Relaxed structures from a DFT study of these cases:
- a 2-atom Sn cluster on W(110), with half a layer of O in threefold hollows (2×1)
- a single Sn adatom on W(110), with half a layer of O in threefold hollows (2×1)
- a 3-atom Sn cluster on W(110), with half a layer of O in threefold hollows (2×1)
- a 4-atom Sn cluster on W(110), with half a layer of O in threefold hollows (2×1)
- a 5-atom Sn cluster on W(110), with half a layer of O in threefold hollows (2×1)
- a 6-atom Sn cluster on W(110), with half a layer of O in threefold hollows (2×1)

They can include metastable forms and reference structures, such as a clean host or a free molecule. Learned potentials proposed many of the starting structures, and made any amorphous part.

A slab (O8SnW64), relaxed in r2SCAN+rVV10 with the first 32 atoms held:
73
Lattice="10.9511 0 0 -3.6504 10.3248 0 0 0 26.4" pbc="T T F"
W 0.913 1.291 2
W 3.65 1.291 2
W 6.388 1.291 2
W 9.126 1.291 2
W 0 3.872 2
W 2.738 3.872 2
W 5.476 3.872 2
W 8.213 3.872 2
W -0.913 6.453 2
W 1.825 6.453 2
W 4.563 6.453 2
W 7.301 6.453 2
W -1.825 9.034 2
W 0.913 9.034 2
W 3.65 9.034 2
W 6.388 9.034 2
W 0 0 4.235
W 2.738 0 4.235
W 5.476 0 4.235
W 8.213 0 4.235
W -0.913 2.581 4.235
W 1.825 2.581 4.235
W 4.563 2.581 4.235
W 7.301 2.581 4.235
W -1.825 5.162 4.235
W 0.913 5.162 4.235
W 3.65 5.162 4.235
W 6.388 5.162 4.235
W -2.738 7.744 4.235
W 0 7.744 4.235
W 2.738 7.744 4.235
W 5.476 7.744 4.235
W 0.899 1.292 6.482
W 3.64 1.302 6.467
W 6.375 1.306 6.508
W 9.107 1.305 6.465
W -0.012 3.874 6.494
W 2.72 3.882 6.464
W 5.463 3.886 6.514
W 8.197 3.885 6.462
W -0.921 6.462 6.495
W 1.808 6.465 6.459
W 4.568 6.473 6.483
W 7.284 6.467 6.46
W -1.835 9.039 6.496
W 0.896 9.047 6.459
W 3.642 9.047 6.497
W 6.372 9.05 6.458
W 10.85 0.082 8.649
W 5.375 0.087 8.67
W 1.81 2.506 8.678
W 7.316 2.559 8.718
W 4.443 2.679 8.73
W 9.949 2.684 8.663
W 0.928 5.142 8.72
W 6.396 5.137 8.719
W 9.04 5.246 8.66
W 3.551 5.262 8.671
W 0.018 7.708 8.714
W 5.484 7.71 8.706
W 2.644 7.837 8.656
W 8.117 7.817 8.667
W -0.891 10.284 8.714
W 4.575 10.299 8.716
O 1.329 0.846 9.857
O 6.808 0.908 9.861
O 0.487 3.463 9.933
O 5.944 3.483 9.889
O -0.482 6.07 9.867
O 5.043 6.085 9.89
O -1.407 8.634 9.852
O 4.071 8.653 9.852
Sn 2.673 3.956 11.058

A slab (O8SnW64), relaxed in r2SCAN+rVV10 with the first 32 atoms held:
73
Lattice="10.9511 0 0 -3.6504 10.3248 0 0 0 26.4" pbc="T T F"
W 0.913 1.291 2
W 3.65 1.291 2
W 6.388 1.291 2
W 9.126 1.291 2
W 0 3.872 2
W 2.738 3.872 2
W 5.476 3.872 2
W 8.213 3.872 2
W -0.913 6.453 2
W 1.825 6.453 2
W 4.563 6.453 2
W 7.301 6.453 2
W -1.825 9.034 2
W 0.913 9.034 2
W 3.65 9.034 2
W 6.388 9.034 2
W 0 0 4.235
W 2.738 0 4.235
W 5.476 0 4.235
W 8.213 0 4.235
W -0.913 2.581 4.235
W 1.825 2.581 4.235
W 4.563 2.581 4.235
W 7.301 2.581 4.235
W -1.825 5.162 4.235
W 0.913 5.162 4.235
W 3.65 5.162 4.235
W 6.388 5.162 4.235
W -2.738 7.744 4.235
W 0 7.744 4.235
W 2.738 7.744 4.235
W 5.476 7.744 4.235
W 0.903 1.295 6.496
W 3.634 1.303 6.46
W 6.38 1.304 6.497
W 9.11 1.306 6.458
W -0.013 3.874 6.482
W 2.727 3.883 6.468
W 5.462 3.887 6.508
W 8.195 3.886 6.465
W -0.924 6.455 6.495
W 1.808 6.464 6.464
W 4.551 6.468 6.514
W 7.285 6.466 6.462
W -1.833 9.043 6.495
W 0.895 9.046 6.46
W 6.371 9.049 6.459
W 3.656 9.055 6.483
W 9.938 2.663 8.649
W 5.383 0.093 8.656
W 10.856 0.073 8.667
W 1.846 2.54 8.714
W 7.313 2.556 8.716
W 4.462 2.67 8.671
W 0.896 5.087 8.678
W 6.404 5.141 8.719
W 3.531 5.26 8.73
W 9.036 5.264 8.663
W 0.016 7.723 8.721
W 5.485 7.719 8.719
W 2.639 7.845 8.671
W 8.127 7.828 8.66
W -0.894 10.29 8.714
W 4.572 10.292 8.706
O 1.332 0.89 9.852
O 6.809 0.91 9.852
O 0.417 3.428 9.858
O 5.897 3.489 9.861
O -0.426 6.044 9.934
O 5.032 6.064 9.889
O -1.393 8.651 9.867
O 4.132 8.666 9.89
Sn 1.772 6.535 11.056

A slab (O8SnW64), relaxed in RPBE with the first 32 atoms held:
73
Lattice="10.9511 0 0 -3.6504 10.3248 0 0 0 26.4" pbc="T T F"
W 0.913 1.291 2
W 3.65 1.291 2
W 6.388 1.291 2
W 9.126 1.291 2
W 0 3.872 2
W 2.738 3.872 2
W 5.476 3.872 2
W 8.213 3.872 2
W -0.913 6.453 2
W 1.825 6.453 2
W 4.563 6.453 2
W 7.301 6.453 2
W -1.825 9.034 2
W 0.913 9.034 2
W 3.65 9.034 2
W 6.388 9.034 2
W 0 0 4.235
W 2.738 0 4.235
W 5.476 0 4.235
W 8.213 0 4.235
W -0.913 2.581 4.235
W 1.825 2.581 4.235
W 4.563 2.581 4.235
W 7.301 2.581 4.235
W -1.825 5.162 4.235
W 0.913 5.162 4.235
W 3.65 5.162 4.235
W 6.388 5.162 4.235
W -2.738 7.744 4.235
W 0 7.744 4.235
W 2.738 7.744 4.235
W 5.476 7.744 4.235
W 0.9 1.293 6.53
W 3.637 1.304 6.515
W 9.106 1.304 6.507
W -0.011 3.874 6.541
W 2.72 3.883 6.511
W 8.195 3.885 6.505
W -0.919 6.459 6.542
W 1.808 6.465 6.506
W 4.567 6.47 6.53
W 7.283 6.468 6.502
W -1.835 9.039 6.543
W 0.894 9.047 6.505
W 3.641 9.044 6.543
W 6.37 9.051 6.5
W 6.373 1.305 6.557
W 5.463 3.885 6.562
W 10.846 0.087 8.733
W 9.94 2.684 8.744
W 9.034 5.252 8.742
W 2.638 7.84 8.741
W 8.112 7.823 8.749
W 5.368 0.091 8.756
W 1.8 2.521 8.775
W 7.304 2.566 8.805
W 4.441 2.681 8.823
W 0.922 5.145 8.817
W 6.388 5.145 8.805
W 3.549 5.262 8.762
W 0.005 7.715 8.8
W 5.473 7.716 8.79
W -0.905 10.293 8.801
W 4.563 10.306 8.801
O 1.32 0.851 9.988
O 6.806 0.911 9.989
O 5.95 3.494 10.023
O -0.486 6.073 9.994
O 5.049 6.094 10.022
O -1.41 8.639 9.98
O 4.068 8.658 9.978
O 0.457 3.463 10.055
Sn 2.743 3.963 11.23

A slab (O8SnW64), relaxed in PBEsol with the first 32 atoms held:
73
Lattice="10.9511 0 0 -3.6504 10.3248 0 0 0 26.4" pbc="T T F"
W 0.913 1.291 2
W 3.65 1.291 2
W 6.388 1.291 2
W 9.126 1.291 2
W 0 3.872 2
W 2.738 3.872 2
W 5.476 3.872 2
W 8.213 3.872 2
W -0.913 6.453 2
W 1.825 6.453 2
W 4.563 6.453 2
W 7.301 6.453 2
W -1.825 9.034 2
W 0.913 9.034 2
W 3.65 9.034 2
W 6.388 9.034 2
W 0 0 4.235
W 2.738 0 4.235
W 5.476 0 4.235
W 8.213 0 4.235
W -0.913 2.581 4.235
W 1.825 2.581 4.235
W 4.563 2.581 4.235
W 7.301 2.581 4.235
W -1.825 5.162 4.235
W 0.913 5.162 4.235
W 3.65 5.162 4.235
W 6.388 5.162 4.235
W -2.738 7.744 4.235
W 0 7.744 4.235
W 2.738 7.744 4.235
W 5.476 7.744 4.235
W 7.283 6.468 6.448
W 0.895 9.047 6.45
W 6.37 9.05 6.446
W 0.897 1.291 6.466
W 3.637 1.303 6.458
W 6.372 1.306 6.495
W 9.107 1.305 6.452
W -0.011 3.875 6.481
W 2.719 3.883 6.453
W 5.463 3.885 6.499
W 8.196 3.885 6.45
W -0.921 6.461 6.481
W 1.807 6.466 6.45
W 4.566 6.473 6.468
W -1.837 9.039 6.482
W 3.64 9.047 6.482
W 5.376 0.097 8.649
W 10.851 0.089 8.625
W 9.946 2.689 8.643
W 3.558 5.272 8.648
W 9.039 5.255 8.637
W 2.643 7.847 8.637
W 8.118 7.826 8.643
W 1.8 2.512 8.658
W 7.309 2.563 8.693
W 4.446 2.688 8.71
W 0.922 5.139 8.703
W 6.391 5.141 8.693
W 0.009 7.71 8.688
W 5.476 7.716 8.677
W -0.901 10.288 8.688
W 4.565 10.303 8.687
O 1.333 0.85 9.838
O 6.817 0.912 9.84
O -0.478 6.071 9.845
O -1.4 8.637 9.831
O 4.079 8.658 9.831
O 0.466 3.461 9.909
O 5.948 3.488 9.868
O 5.048 6.089 9.866
Sn 2.703 3.945 11.013

A slab (O8Sn2W64), relaxed in r2SCAN+rVV10 with the first 32 atoms held:
74
Lattice="10.9511 0 0 -3.6504 10.3248 0 0 0 26.4" pbc="T T F"
W 0.913 1.291 2
W 3.65 1.291 2
W 6.388 1.291 2
W 9.126 1.291 2
W 0 3.872 2
W 2.738 3.872 2
W 5.476 3.872 2
W 8.213 3.872 2
W -0.913 6.453 2
W 1.825 6.453 2
W 4.563 6.453 2
W 7.301 6.453 2
W -1.825 9.034 2
W 0.913 9.034 2
W 3.65 9.034 2
W 6.388 9.034 2
W 0 0 4.235
W 2.738 0 4.235
W 5.476 0 4.235
W 8.213 0 4.235
W -0.913 2.581 4.235
W 1.825 2.581 4.235
W 4.563 2.581 4.235
W 7.301 2.581 4.235
W -1.825 5.162 4.235
W 0.913 5.162 4.235
W 3.65 5.162 4.235
W 6.388 5.162 4.235
W -2.738 7.744 4.235
W 0 7.744 4.235
W 2.738 7.744 4.235
W 5.476 7.744 4.235
W 2.723 3.888 6.45
W 1.809 6.465 6.445
W 0.908 1.317 6.501
W 3.632 1.302 6.455
W 6.383 1.295 6.496
W 9.11 1.3 6.471
W 0.002 3.893 6.481
W 5.469 3.877 6.494
W 8.199 3.878 6.466
W -0.931 6.469 6.505
W 4.55 6.456 6.484
W 7.287 6.464 6.473
W -1.844 9.049 6.52
W 0.895 9.044 6.452
W 3.644 9.038 6.491
W 6.373 9.043 6.475
W 5.378 0.082 8.65
W 3.554 5.236 8.643
W 2.633 7.813 8.643
W 10.853 0.106 8.717
W 7.324 2.543 8.726
W 1.839 2.558 8.702
W 4.48 2.657 8.656
W 9.949 2.68 8.679
W 0.923 5.136 8.693
W 6.411 5.118 8.719
W 9.032 5.249 8.674
W 0.019 7.716 8.708
W 5.45 7.676 8.704
W 8.104 7.859 8.738
W -0.895 10.298 8.711
W 4.537 10.254 8.721
O 1.48 0.944 9.905
O 6.766 0.876 9.893
O 0.499 3.53 9.877
O 5.903 3.466 9.861
O 4.976 6.001 9.861
O -0.496 6.068 9.853
O -1.317 8.637 9.895
O 4.002 8.584 9.896
Sn 9.376 1.372 11.118
Sn 6.648 8.871 11.102

A slab (O8Sn2W64), relaxed in RPBE with the first 32 atoms held:
74
Lattice="10.9511 0 0 -3.6504 10.3248 0 0 0 26.4" pbc="T T F"
W 0.913 1.291 2
W 3.65 1.291 2
W 6.388 1.291 2
W 9.126 1.291 2
W 0 3.872 2
W 2.738 3.872 2
W 5.476 3.872 2
W 8.213 3.872 2
W -0.913 6.453 2
W 1.825 6.453 2
W 4.563 6.453 2
W 7.301 6.453 2
W -1.825 9.034 2
W 0.913 9.034 2
W 3.65 9.034 2
W 6.388 9.034 2
W 0 0 4.235
W 2.738 0 4.235
W 5.476 0 4.235
W 8.213 0 4.235
W -0.913 2.581 4.235
W 1.825 2.581 4.235
W 4.563 2.581 4.235
W 7.301 2.581 4.235
W -1.825 5.162 4.235
W 0.913 5.162 4.235
W 3.65 5.162 4.235
W 6.388 5.162 4.235
W -2.738 7.744 4.235
W 0 7.744 4.235
W 2.738 7.744 4.235
W 5.476 7.744 4.235
W 3.629 1.304 6.498
W 6.383 1.293 6.544
W 9.11 1.3 6.521
W 0.001 3.89 6.526
W 2.721 3.889 6.492
W 5.469 3.876 6.541
W 8.198 3.88 6.513
W 1.807 6.467 6.488
W 4.551 6.457 6.531
W 7.284 6.464 6.519
W 0.892 9.045 6.496
W 3.644 9.039 6.539
W 6.372 9.045 6.525
W 0.905 1.312 6.552
W -0.934 6.468 6.553
W -1.847 9.049 6.57
W 5.369 0.087 8.732
W 4.473 2.663 8.737
W 3.548 5.242 8.724
W 2.624 7.819 8.726
W 10.844 0.104 8.825
W 1.828 2.561 8.788
W 7.313 2.551 8.816
W 9.944 2.681 8.766
W 0.909 5.138 8.777
W 6.395 5.127 8.805
W 9.025 5.253 8.76
W 0.003 7.723 8.795
W 5.442 7.688 8.794
W 8.099 7.858 8.829
W -0.907 10.304 8.799
W 4.532 10.266 8.815
O 6.757 0.876 10.021
O 1.49 0.957 10.043
O 0.508 3.537 10.011
O 5.896 3.471 9.988
O 4.965 6.006 9.99
O -0.496 6.071 9.981
O -1.313 8.649 10.03
O 3.992 8.584 10.022
Sn 9.386 1.435 11.301
Sn 6.661 8.843 11.286

A slab (O8Sn2W64), relaxed in PBEsol with the first 32 atoms held:
74
Lattice="10.9511 0 0 -3.6504 10.3248 0 0 0 26.4" pbc="T T F"
W 0.913 1.291 2
W 3.65 1.291 2
W 6.388 1.291 2
W 9.126 1.291 2
W 0 3.872 2
W 2.738 3.872 2
W 5.476 3.872 2
W 8.213 3.872 2
W -0.913 6.453 2
W 1.825 6.453 2
W 4.563 6.453 2
W 7.301 6.453 2
W -1.825 9.034 2
W 0.913 9.034 2
W 3.65 9.034 2
W 6.388 9.034 2
W 0 0 4.235
W 2.738 0 4.235
W 5.476 0 4.235
W 8.213 0 4.235
W -0.913 2.581 4.235
W 1.825 2.581 4.235
W 4.563 2.581 4.235
W 7.301 2.581 4.235
W -1.825 5.162 4.235
W 0.913 5.162 4.235
W 3.65 5.162 4.235
W 6.388 5.162 4.235
W -2.738 7.744 4.235
W 0 7.744 4.235
W 2.738 7.744 4.235
W 5.476 7.744 4.235
W 3.631 1.304 6.443
W 2.722 3.89 6.439
W 1.807 6.466 6.434
W 0.894 9.044 6.439
W 0.907 1.317 6.485
W 6.383 1.294 6.485
W 9.109 1.301 6.463
W -0.001 3.893 6.465
W 5.467 3.877 6.481
W 8.197 3.881 6.458
W -0.934 6.468 6.49
W 4.548 6.456 6.47
W 7.284 6.464 6.463
W -1.845 9.049 6.504
W 3.643 9.038 6.477
W 6.37 9.044 6.466
W 5.375 0.089 8.627
W 4.48 2.667 8.632
W 3.555 5.245 8.62
W 2.631 7.821 8.619
W 10.864 0.117 8.691
W 7.317 2.545 8.708
W 1.831 2.563 8.674
W 9.953 2.691 8.659
W 0.913 5.14 8.664
W 6.401 5.122 8.695
W 9.032 5.26 8.655
W 0.009 7.721 8.68
W 5.439 7.681 8.685
W 8.11 7.864 8.714
W -0.902 10.301 8.684
W 4.534 10.258 8.708
O 5.906 3.469 9.841
O 4.981 6.005 9.844
O -0.484 6.073 9.832
O 1.479 0.948 9.88
O 6.758 0.876 9.872
O 0.505 3.534 9.855
O -1.317 8.641 9.872
O 3.996 8.584 9.876
Sn 9.368 1.369 11.076
Sn 6.644 8.874 11.054

A slab (O8Sn3W64), relaxed in r2SCAN+rVV10 with the first 32 atoms held:
75
Lattice="10.9511 0 0 -3.6504 10.3248 0 0 0 26.4" pbc="T T F"
W 0.913 1.291 2
W 3.65 1.291 2
W 6.388 1.291 2
W 9.126 1.291 2
W 0 3.872 2
W 2.738 3.872 2
W 5.476 3.872 2
W 8.213 3.872 2
W -0.913 6.453 2
W 1.825 6.453 2
W 4.563 6.453 2
W 7.301 6.453 2
W -1.825 9.034 2
W 0.913 9.034 2
W 3.65 9.034 2
W 6.388 9.034 2
W 0 0 4.235
W 2.738 0 4.235
W 5.476 0 4.235
W 8.213 0 4.235
W -0.913 2.581 4.235
W 1.825 2.581 4.235
W 4.563 2.581 4.235
W 7.301 2.581 4.235
W -1.825 5.162 4.235
W 0.913 5.162 4.235
W 3.65 5.162 4.235
W 6.388 5.162 4.235
W -2.738 7.744 4.235
W 0 7.744 4.235
W 2.738 7.744 4.235
W 5.476 7.744 4.235
W 3.634 1.308 6.442
W 1.804 6.465 6.449
W 0.902 9.055 6.442
W 0.908 1.317 6.492
W 6.38 1.294 6.482
W 9.116 1.297 6.474
W -0.02 3.898 6.521
W 2.722 3.888 6.452
W 5.471 3.871 6.494
W 8.203 3.879 6.476
W -0.918 6.48 6.505
W 4.551 6.453 6.477
W 7.291 6.459 6.474
W 3.646 9.035 6.491
W 6.377 9.044 6.469
W -1.829 9.062 6.502
W 5.387 0.082 8.63
W 4.461 2.648 8.65
W 3.537 5.245 8.637
W 10.865 0.101 8.69
W 7.287 2.51 8.713
W 1.831 2.552 8.695
W 9.944 2.678 8.732
W 0.92 5.136 8.729
W 6.386 5.102 8.728
W 9.003 5.257 8.73
W 0.024 7.725 8.679
W 5.452 7.659 8.693
W 2.651 7.821 8.653
W 8.092 7.824 8.734
W -0.906 10.294 8.696
W 4.591 10.287 8.729
O 6.802 0.837 9.867
O 1.413 0.928 9.889
O 5.831 3.426 9.88
O 0.505 3.487 9.902
O 4.976 5.999 9.869
O 4.059 8.604 9.888
O -1.237 8.68 9.915
O -0.312 6.148 9.986
Sn 8.511 3.624 11.099
Sn 6.568 9.02 11.068
Sn -2.238 6.589 11.334

A slab (O8Sn3W64), relaxed in r2SCAN+rVV10 with the first 32 atoms held:
75
Lattice="10.9511 0 0 -3.6504 10.3248 0 0 0 26.4" pbc="T T F"
W 0.913 1.291 2
W 3.65 1.291 2
W 6.388 1.291 2
W 9.126 1.291 2
W 0 3.872 2
W 2.738 3.872 2
W 5.476 3.872 2
W 8.213 3.872 2
W -0.913 6.453 2
W 1.825 6.453 2
W 4.563 6.453 2
W 7.301 6.453 2
W -1.825 9.034 2
W 0.913 9.034 2
W 3.65 9.034 2
W 6.388 9.034 2
W 0 0 4.235
W 2.738 0 4.235
W 5.476 0 4.235
W 8.213 0 4.235
W -0.913 2.581 4.235
W 1.825 2.581 4.235
W 4.563 2.581 4.235
W 7.301 2.581 4.235
W -1.825 5.162 4.235
W 0.913 5.162 4.235
W 3.65 5.162 4.235
W 6.388 5.162 4.235
W -2.738 7.744 4.235
W 0 7.744 4.235
W 2.738 7.744 4.235
W 5.476 7.744 4.235
W 3.636 1.306 6.449
W 2.721 3.883 6.439
W 1.811 6.463 6.444
W 0.904 1.315 6.502
W 6.382 1.29 6.491
W 9.112 1.299 6.472
W -0.008 3.895 6.491
W 5.463 3.877 6.481
W 8.201 3.882 6.474
W -0.932 6.472 6.514
W 4.557 6.457 6.493
W 7.284 6.466 6.482
W 0.896 9.047 6.453
W 3.645 9.034 6.485
W 6.377 9.045 6.482
W -1.834 9.062 6.507
W 4.474 2.656 8.633
W 3.55 5.225 8.641
W 2.635 7.815 8.637
W 5.389 0.084 8.653
W 10.852 0.113 8.738
W 1.837 2.564 8.692
W 7.314 2.55 8.712
W 9.947 2.684 8.696
W 0.928 5.13 8.691
W 6.363 5.089 8.714
W 9.03 5.275 8.731
W 0.017 7.712 8.707
W 5.462 7.673 8.749
W 8.117 7.858 8.728
W 4.544 10.244 8.702
W -0.894 10.3 8.697
O 6.82 0.871 9.906
O 1.464 0.959 9.889
O 5.895 3.418 9.871
O 0.482 3.511 9.883
O 4.889 5.996 9.895
O -0.405 6.055 9.889
O 3.991 8.589 9.888
O -1.24 8.684 9.911
Sn 9.097 1.415 11.121
Sn 7.611 6.194 11.101
Sn 6.812 8.986 11.172

A slab (O8Sn3W64), relaxed in r2SCAN+rVV10 with the first 32 atoms held:
75
Lattice="10.9511 0 0 -3.6504 10.3248 0 0 0 26.4" pbc="T T F"
W 0.913 1.291 2
W 3.65 1.291 2
W 6.388 1.291 2
W 9.126 1.291 2
W 0 3.872 2
W 2.738 3.872 2
W 5.476 3.872 2
W 8.213 3.872 2
W -0.913 6.453 2
W 1.825 6.453 2
W 4.563 6.453 2
W 7.301 6.453 2
W -1.825 9.034 2
W 0.913 9.034 2
W 3.65 9.034 2
W 6.388 9.034 2
W 0 0 4.235
W 2.738 0 4.235
W 5.476 0 4.235
W 8.213 0 4.235
W -0.913 2.581 4.235
W 1.825 2.581 4.235
W 4.563 2.581 4.235
W 7.301 2.581 4.235
W -1.825 5.162 4.235
W 0.913 5.162 4.235
W 3.65 5.162 4.235
W 6.388 5.162 4.235
W -2.738 7.744 4.235
W 0 7.744 4.235
W 2.738 7.744 4.235
W 5.476 7.744 4.235
W 2.725 3.889 6.445
W 1.807 6.465 6.434
W 0.893 9.04 6.443
W 0.909 1.318 6.499
W 3.635 1.303 6.451
W 6.388 1.293 6.494
W 9.112 1.297 6.475
W 0.005 3.894 6.479
W 5.473 3.875 6.496
W 8.203 3.878 6.47
W -0.935 6.47 6.505
W 4.554 6.454 6.484
W 7.286 6.462 6.476
W -1.845 9.048 6.517
W 3.646 9.036 6.484
W 6.375 9.045 6.48
W 5.375 0.076 8.641
W 3.557 5.241 8.636
W 2.634 7.816 8.628
W 10.864 0.102 8.716
W 7.321 2.548 8.741
W 1.841 2.551 8.693
W 4.478 2.664 8.65
W 9.943 2.66 8.702
W 0.923 5.128 8.685
W 6.412 5.121 8.728
W 9.033 5.244 8.675
W 0.019 7.713 8.701
W 5.452 7.68 8.722
W -0.888 10.293 8.705
W 4.553 10.268 8.738
W 8.114 7.827 8.756
O 1.5 0.945 9.902
O 6.736 0.874 9.87
O 0.524 3.54 9.878
O 5.895 3.465 9.867
O 4.973 5.993 9.869
O -0.485 6.063 9.851
O -1.304 8.637 9.897
O 3.986 8.584 9.879
Sn 9.502 1.381 11.118
Sn 6.721 8.825 11.093
Sn 6.107 10.185 13.459

A slab (O8Sn3W64), relaxed in RPBE with the first 32 atoms held:
75
Lattice="10.9511 0 0 -3.6504 10.3248 0 0 0 26.4" pbc="T T F"
W 0.913 1.291 2
W 3.65 1.291 2
W 6.388 1.291 2
W 9.126 1.291 2
W 0 3.872 2
W 2.738 3.872 2
W 5.476 3.872 2
W 8.213 3.872 2
W -0.913 6.453 2
W 1.825 6.453 2
W 4.563 6.453 2
W 7.301 6.453 2
W -1.825 9.034 2
W 0.913 9.034 2
W 3.65 9.034 2
W 6.388 9.034 2
W 0 0 4.235
W 2.738 0 4.235
W 5.476 0 4.235
W 8.213 0 4.235
W -0.913 2.581 4.235
W 1.825 2.581 4.235
W 4.563 2.581 4.235
W 7.301 2.581 4.235
W -1.825 5.162 4.235
W 0.913 5.162 4.235
W 3.65 5.162 4.235
W 6.388 5.162 4.235
W -2.738 7.744 4.235
W 0 7.744 4.235
W 2.738 7.744 4.235
W 5.476 7.744 4.235
W 0.906 1.314 6.538
W 3.632 1.309 6.484
W 6.381 1.294 6.527
W 9.114 1.296 6.519
W 2.719 3.889 6.494
W 5.473 3.873 6.54
W 8.203 3.881 6.525
W 1.801 6.465 6.492
W 4.553 6.454 6.524
W 7.292 6.459 6.527
W 3.646 9.035 6.536
W 6.378 9.043 6.516
W 0.899 9.054 6.485
W -0.021 3.894 6.568
W -0.922 6.475 6.556
W -1.831 9.056 6.551
W 5.385 0.089 8.709
W 4.457 2.655 8.729
W 3.533 5.252 8.717
W 2.645 7.827 8.732
W 10.863 0.098 8.774
W 7.279 2.518 8.801
W 1.823 2.555 8.778
W 9.941 2.676 8.82
W 0.912 5.14 8.815
W 6.376 5.111 8.821
W 9.002 5.253 8.839
W 0.014 7.729 8.768
W 5.447 7.671 8.785
W 8.093 7.822 8.839
W -0.914 10.3 8.78
W 4.582 10.292 8.819
O 6.796 0.837 9.994
O 1.42 0.935 10.016
O 5.823 3.425 10.01
O 0.512 3.49 10.031
O 4.967 6.002 9.997
O 4.045 8.599 10.015
O -1.22 8.701 10.048
O -0.279 6.161 10.123
Sn 6.565 9.068 11.24
Sn 8.523 3.565 11.28
Sn -2.256 6.58 11.505

A slab (O8Sn3W64), relaxed in PBEsol with the first 32 atoms held:
75
Lattice="10.9511 0 0 -3.6504 10.3248 0 0 0 26.4" pbc="T T F"
W 0.913 1.291 2
W 3.65 1.291 2
W 6.388 1.291 2
W 9.126 1.291 2
W 0 3.872 2
W 2.738 3.872 2
W 5.476 3.872 2
W 8.213 3.872 2
W -0.913 6.453 2
W 1.825 6.453 2
W 4.563 6.453 2
W 7.301 6.453 2
W -1.825 9.034 2
W 0.913 9.034 2
W 3.65 9.034 2
W 6.388 9.034 2
W 0 0 4.235
W 2.738 0 4.235
W 5.476 0 4.235
W 8.213 0 4.235
W -0.913 2.581 4.235
W 1.825 2.581 4.235
W 4.563 2.581 4.235
W 7.301 2.581 4.235
W -1.825 5.162 4.235
W 0.913 5.162 4.235
W 3.65 5.162 4.235
W 6.388 5.162 4.235
W -2.738 7.744 4.235
W 0 7.744 4.235
W 2.738 7.744 4.235
W 5.476 7.744 4.235
W 3.632 1.308 6.431
W 2.72 3.889 6.441
W 1.802 6.465 6.438
W 0.901 9.055 6.432
W 0.905 1.316 6.478
W 6.379 1.294 6.468
W 9.112 1.298 6.466
W -0.022 3.896 6.506
W 5.471 3.873 6.481
W 8.201 3.879 6.466
W -0.92 6.478 6.487
W 4.55 6.454 6.464
W 7.287 6.459 6.464
W 3.646 9.036 6.48
W 6.376 9.045 6.461
W -1.831 9.06 6.485
W 5.387 0.091 8.608
W 4.461 2.657 8.625
W 3.54 5.255 8.615
W 2.65 7.827 8.631
W 10.87 0.11 8.67
W 7.278 2.512 8.693
W 1.825 2.554 8.667
W 9.951 2.685 8.713
W 0.914 5.139 8.701
W 6.386 5.106 8.716
W 9.017 5.264 8.698
W 0.017 7.727 8.652
W 5.449 7.665 8.68
W 8.106 7.832 8.707
W -0.912 10.296 8.669
W 4.585 10.287 8.714
O 6.805 0.838 9.848
O 1.425 0.931 9.865
O 5.825 3.423 9.861
O 0.513 3.489 9.877
O 4.976 6 9.852
O 4.043 8.605 9.865
O -1.236 8.683 9.89
O -0.305 6.148 9.956
Sn 8.495 3.634 11.05
Sn 6.601 8.997 11.024
Sn -2.288 6.582 11.291

A slab (O8Sn3W64), relaxed in RPBE with the first 32 atoms held:
75
Lattice="10.9511 0 0 -3.6504 10.3248 0 0 0 26.4" pbc="T T F"
W 0.913 1.291 2
W 3.65 1.291 2
W 6.388 1.291 2
W 9.126 1.291 2
W 0 3.872 2
W 2.738 3.872 2
W 5.476 3.872 2
W 8.213 3.872 2
W -0.913 6.453 2
W 1.825 6.453 2
W 4.563 6.453 2
W 7.301 6.453 2
W -1.825 9.034 2
W 0.913 9.034 2
W 3.65 9.034 2
W 6.388 9.034 2
W 0 0 4.235
W 2.738 0 4.235
W 5.476 0 4.235
W 8.213 0 4.235
W -0.913 2.581 4.235
W 1.825 2.581 4.235
W 4.563 2.581 4.235
W 7.301 2.581 4.235
W -1.825 5.162 4.235
W 0.913 5.162 4.235
W 3.65 5.162 4.235
W 6.388 5.162 4.235
W -2.738 7.744 4.235
W 0 7.744 4.235
W 2.738 7.744 4.235
W 5.476 7.744 4.235
W 0.906 1.313 6.549
W 3.632 1.305 6.493
W 6.388 1.292 6.541
W 9.113 1.297 6.524
W 0.002 3.889 6.528
W 2.722 3.89 6.486
W 5.472 3.875 6.542
W 8.202 3.878 6.517
W 1.806 6.467 6.476
W 4.555 6.456 6.531
W 7.284 6.463 6.522
W 0.891 9.041 6.486
W 3.646 9.037 6.531
W 6.375 9.045 6.53
W -0.937 6.468 6.553
W -1.846 9.047 6.567
W 5.37 0.084 8.722
W 4.47 2.671 8.729
W 3.552 5.248 8.717
W 2.629 7.824 8.71
W 10.855 0.096 8.817
W 1.832 2.555 8.777
W 7.307 2.555 8.827
W 9.936 2.652 8.8
W 0.913 5.132 8.769
W 6.398 5.13 8.814
W 9.026 5.246 8.758
W 0.009 7.72 8.784
W 5.444 7.693 8.816
W 8.11 7.826 8.849
W -0.899 10.301 8.79
W 4.546 10.28 8.832
O 6.73 0.879 9.998
O 1.513 0.96 10.038
O 5.888 3.47 9.991
O 0.531 3.55 10.007
O 4.962 6 9.997
O -0.486 6.066 9.975
O -1.294 8.648 10.028
O 3.977 8.587 10.006
Sn 9.535 1.397 11.308
Sn 6.759 8.79 11.28
Sn 6.195 10.178 13.705
